Simulation summary

At the HSE06 on r²SCAN geometries level, an In atom (bonded to 5 O; 3.59 Å from the defect) at interstitial H (charge -1; as H on metal; nearest metals Zn at 1.7 Å, Zn at 1.7 Å, Zn at 2.6 Å, Zn at 2.8 Å and Zn at 3.3 Å) in amorphous InGaZnO4 (remark: such values missed their lab check, which had only other elements; a learned potential made the glass; usually not the lowest form at this charge; includes a lasting rearrangement of the glass) shows a quadrupole coupling C_Q of ¹¹⁵In of 197 MHz.